DFT results

* wurtzite AlN (space group P63mc), Ca on Al's site next to Y on Al's site, charge +1, spin 1, about Cs symmetry, nucleus: N with 3 Al at 1.90 to 1.95 Å and 1 Ca at 2.21 Å, with the most spin, mean of 2 alike: r2SCAN on HSE06 geometries ¹⁴N nuclear quadrupole coupling constant 4.61 MHz, N↑ − N↓ in the atom's Voronoi cell 0.693 electrons
* amorphous HfO2 with 6.7 F per nm², surface F atom (bonded to Hf, and to Ta of the adsorbate; 2.0 Å below the adsorbate-free surface's top heavy atom) beside intact adsorbed TaCl5, coverage 0.84 per nm²: HSE06 ΔSCF on r2SCAN+rVV10 geometries (remark: its lab check passed, but had no case like this; one small patch, and a learned potential made the glass; the surface is metastable, as it has a lower form) EB(F 1s) (adsorbate-free surface E_vac = 0, calibrated to one experimental line) 691.96 eV
* amorphous phase of In-Ga-Zn-O with 2:1:3 cation stoichiometry, O atom (of a hydroxyl; neighbours Zn at 1.95 Å (which has 4 O), Zn at 2.03 Å (5 O), In at 2.40 Å (5 O); H at 0.970 Å; 0.97 Å from the defect) at interstitial H (charge -1; as a hydroxyl; nearest metals Zn at 2.5 Å, Zn at 2.5 Å, In at 2.7 Å, Ga at 2.7 Å and Zn at 3.2 Å): LAK ΔSCF on r2SCAN geometries (remark: a learned potential made the glass; it may ionize in a larger cell; metals trap two of the electrons, and in HSE06 such forms are almost never as stable as charge +1; without the cell's charged background, about 0.2 eV higher per unit of positive charge) EB(O 1s) − ⟨EB(O 1s, defect-free film)⟩ 2.04 eV
* amorphous In-Zn oxide (In:Zn = 1:1), In atom (bonded to 5 O; 2.76 Å from the defect) at an O vacancy holding two H (charge +2; as one H on metal and a hydroxyl; the missing O was bonded to 3 In and 1 Zn; nearest metals Zn at 1.8 Å, In at 2.2 Å, In at 2.3 Å, In at 2.8 Å and In at 3.0 Å): DFT (r2SCAN) (remark: not checked against measurements; a learned potential made the glass; without the cell's charged background, about 0.2 eV higher per unit of positive charge; with the core hole its sign may differ) ΔEB(In 1s, initial state) with respect to the pristine-film In average 0.36 eV, initial-state contribution to the In 1s binding energy shift, referenced to the same atom with no defect present -0.08 eV